{"formula": "low-density amorphous InGaZnO4 (5.53 g/cm³)", "case": "O atom (bonded to 3 In and 1 Zn; 3.72 Å from the defect) at interstitial H (charge -1; as a hydroxyl; nearest metals Ga at 2.3 Å, Zn at 2.6 Å, In at 2.8 Å, In at 2.8 Å and Zn at 2.9 Å)", "xc": "r²SCAN", "remark": "not checked against measurements; a learned potential made the glass; it may ionize in a larger cell; metals trap two of the electrons, and in HSE06 such forms are almost never as stable as charge +1; includes a lasting rearrangement of the glass; without the cell's charged background, about 0.2 eV higher per unit of positive charge; with the core hole its sign may differ", "initial-state O 1s binding-energy shift (relative to its element's mean in the defect-free film) [eV]": 0.09, "initial-state O 1s binding-energy shift (relative to the same atom without the defect) [eV]": 0.04}